Within PBE, the (100) surface of HfO2 (space group P42/nmc) (3.6 Å film) is found to have a mean distance to the closest neighbouring atom of 1.997 Å, a geometric slab thickness excluding atomic radii of 1.890 Å and a shortest interatomic contact of 1.997 Å.
chalcopyrite CuAlS₂(1 1 0) (3.8 Å film) was studied in PBE, where its CBM depth below vacuum equals 3.32 eV.
Ti3CoNi4Si4 (space group Pm) was studied in LDA, where its density of states within about 0.4 eV of the Fermi energy equals 0.741 states/eV per atom.
hexagonal HfTi₂ (space group P-6m2) was studied in PBEsol, where its unit cell dimension a equals 4.663 Å, its unit cell dimension c equals 2.886 Å, its crystallographic density Dx equals 8.378 g/cm³, its mean distance to the closest neighbouring atom equals 2.757 Å and its shortest interatomic contact equals 2.692 Å.
Within r²SCAN, monoclinic Sc₃In₂N₅ (space group C2/m) is found to have a mean high-frequency relative permittivity of 8.578.
Within PBE, tetragonal CuO(1 0 1) (space group P4₂/mmc) (10.2 Å film) is found to have a surface formation energy of 0.61 J/m^2.
A (0001) slab of NbSi₂ (about 9 Å thick) was studied in PBE, where its density of states within about 0.2 eV of the Fermi energy equals 0.768 states/eV per atom.
Arsenic substituting for sulfur (As_S) (next to 4 Hg) in orthorhombic MgHg₂ZnS₄ (space group Pmm2) (25% As) was studied in r²SCAN, where its calculated energy of the lowest unoccupied state relative to the highest occupied state equals 0.000 eV.
A 2D slab of monoclinic SnSSe (space group P2₁/m) (1 layer) was studied in r²SCAN+D3(BJ), where its ionization energy equals 6.47 eV.
The (010) surface of CdCoF4 (space group Cmmm) (3.5 Å film) was studied in RPBE, where its WF equals 4.73 eV.
Within PW91, rhombohedral NaLiTaNbO₆ (space group R3) (remark: doubtful: it includes the strain energy of another functional's geometry) is found to have a ΔEf of -2.65 eV atom⁻¹.
tetragonal Ca₆As₂Cl₃Br₃ (space group P-4m2) was studied in PBEsol, where its unit cell dimension a equals 5.775 Å, its unit cell dimension c equals 11.53 Å, its crystallographic density Dx equals 3.179 g/cm³, its mean distance to the closest neighbouring atom equals 2.849 Å and its average distance between Cl and its 4 nearest neighbours equals 2.858 Å.
Zinc substituting for silicon (Zn_Si) in B20 MnSi (25% Zn) was studied in PBEsol (remark: doubtful), where its ΔV/V (per-atom volumes) equals 3.656 %.
The (001) surface of Ni3Sn4 (space group C2/m) (10.0 Å film) was studied in PBE, where its density of states within about 0.2 eV of the Fermi energy equals 0.582 states/eV per atom.
Within HSE06@PBE, selenium substituting for sulfur (Se_S) (site 2 of 5) in monoclinic Cd₂HgZn₂S₅ (space group Cm) (1 in 15) is found to have a calculated largest Eg near the Fermi energy of 1.551 eV and a calculated energy of the lowest unoccupied state relative to the highest occupied state of 1.551 eV.
hexagonal NbSiC₂ (space group P6₃mc) was studied in PBE, where its density of states within about 0.4 eV of the Fermi energy equals 0.409 states/eV per atom.
Sr2HfTiO6 (space group I4/m) was studied in PBE+U, where its electron effective mass equals 0.78 m_e.
Within optB88-vdW, Janus PtSSe (space group P3m1) (remark: doubtful) is found to have a density of states within about 0.2 eV of the Fermi energy of 0.140 states/eV per atom.
Within PBEsol, a neutral vacant gallium site (Va_Ga) (site 4 of 4) in orthorhombic Ga₆SbBi₅ (space group Pmm2) (24-atom cell, from the pure elements) is found to have a formation energy of 1.04 eV.
The (001) surface of SiS2 (space group Pa-3) (11.4 Å film) was studied in PBEsol (remark: doubtful: the cells may differ in a second way, such as a distortion that only some of them made, so their differences needn't come from the stated change), where its ionization energy equals 5.44 eV.
Within HSE06@PBE, chalcopyrite-type LiPN₂(1 1 0) (8.1 Å film) is found to have a CBM depth below vacuum of 2.66 eV.
Within HSE06, a neutral vacant scandium site (Va_Sc) (site 2 of 2) in trigonal YScInN₃ (space group P3m1) (36-atom cell) is found to have a calculated largest Eg near the Fermi energy of 2.123 eV, a calculated energy of the lowest unoccupied state relative to the highest occupied state of 0.000 eV and a largest atomic spin magnetic moment of 0.372 μB.
orthorhombic WRuP₂ (space group Pmn2₁) was studied in PBEsol, where its unit cell dimension a equals 3.037 Å, its length of lattice vector b equals 5.799 Å and its unit cell dimension c equals 6.219 Å.
Within PBE, monoclinic PtPdGeSi(0 1 0) (space group P2₁/m) (3.6 Å film) is found to have a WF of 4.77 eV.
rhombohedral MgZnSnSiO₆ (space group R3) was studied in RPBE, where its electron effective mass equals 0.30 m_e.
A neutral vacant silicon site (Va_Si) (site 2 of 4) in monoclinic Sn₂Si₄C₅Ge (space group Pm) (24-atom cell) was studied in PBE, where its largest displacement of a host atom equals 0.411 Å.
Within PBEsol, bismuth substituting for mercury (Bi_Hg) in tetragonal MnHg₂S₃ (space group I-4m2) (1 in 8) is found to have a calculated largest Eg near the Fermi energy of 0.243 eV and a calculated energy of the lowest unoccupied state relative to the highest occupied state of 0.000 eV.
The (100) surface of PtPdSi2 (space group Pmn21) (5.3 Å film) was studied in AM05 (remark: doubtful: it includes the strain energy of another functional's geometry), where its surface formation energy equals 1.60 J/m^2.
Within PBE, trigonal NbMo₂(0001) (space group P-3m1) (8.4 Å film) is found to have a WF of 3.97 eV.
monoclinic GeSi₂(0 0 1) (space group C2/c) (16.2 Å film, hydrogen-capped) was studied in AM05, where its ionization energy equals 4.26 eV.
In the lab, GeSe2 (P21/c) shows a band gap of 2.5 eV (crystalline). Within HSE06@PBE, orthorhombic GeSe₂ (space group Fdd2) is found to have a calculated lowest direct bandgap of 2.502 eV.
orthorhombic PdNiGeSi(1 0 0) (space group Pmn2₁) (5.2 Å film) was studied in rSCAN, where its WF equals 4.62 eV.